Calculated properties

| Crystal | System | Theory | Remark | Reaction energy of the ligand's uptake [eV] |
|---|---|---|---|---|
| clean (-111)-oriented slab of monoclinic ZrO2 | reaction Zr(CH3COO)3* + CH3COOH(g) → Zr(CH3COO)4* + H* (on O) at a top Zr atom (originally bonded to 6 O), surface unit cell of 1.33 nm² | rev-vdW-DF2//r²SCAN+rVV10 | not checked against measurements; a state may be metastable | -0.26 |
| hexacoordinate site on the (100) face of ScF3 | reaction Sc(HCOO)2* + F* + HCOOH(g) → Sc(HCOO)3* + HF(g) at a top Sc atom (originally bonded to 6 F), surface unit cell of 1.62 nm² | rev-vdW-DF2//r²SCAN+rVV10 | not checked against measurements; a state may be metastable | 0.20 |
| LaCl3(10-10) | reaction La* + Cl* + C2H6(g) → La(C2H5)* + HCl(g) at a top La atom (originally bonded to 8 Cl), 1.96 nm² cell | rev-vdW-DF2//r²SCAN+rVV10 | not checked against measurements | 2.76 |
| GaN(0001) with F:Ga(top) = 3:4 | reaction Ga(OCH3)2* + F* + Si(CH3)3(OCH3)(g) → Ga(OCH3)3* + SiF(CH3)3(g) at a top Ga atom (originally bonded to 3 N and 3 F), surface unit cell of 1.40 nm² | r²SCAN+rVV10 | not checked against measurements; a state may be metastable; the polar slab has an unscreened field | -0.55 |
| α-AlF3(01-12) at the hexacoordinated surface site | reaction Al* + F* + Hacnac(g) → Al(acnac)* + HF(g) (acnac = 4-iminopent-2-en-2-olate) at a top Al atom (originally bonded to 6 F), surface unit cell of 1.92 nm² | rev-vdW-DF2//r²SCAN+rVV10 | not checked against measurements | -0.81 |
| F-terminated bixbyite Y2O3(111) (3.1 F nm⁻²) | reaction Y(OCH3)* + F* + CH3OH(g) → Y(OCH3)2* + HF(g) at a top Y atom (originally bonded to 3 O and 3 F), surface unit cell of 1.94 nm² | RPBE//r²SCAN+rVV10 | not checked against measurements | 0.79 |
| fluorinated rutile SnO2(110) (9.3 F/nm²) | reaction Sn(OiPr)* + F* + iPrOH(g) → Sn(OiPr)2* + HF(g) at a top Sn atom (originally bonded to 5 O and 1 F), surface unit cell of 1.29 nm² | HSE06-D3(BJ)//r²SCAN+rVV10 | not checked against measurements; a state may be metastable; sensitive to the slab's thickness | 2.33 |
| fluorinated α-Al2O3(0001), with 10.2 F per nm² | reaction Al(NMe2)* + F* + HNMe2(g) → Al(NMe2)2* + HF(g) at a top Al atom (originally bonded to 3 F and 3 O), in a rebuilt form of the surface, 1.37 nm² cell | ωB97M-V//r²SCAN+rVV10 | not checked against measurements; the surface has many rebuilt forms, and lower ones may exist | 0.11 |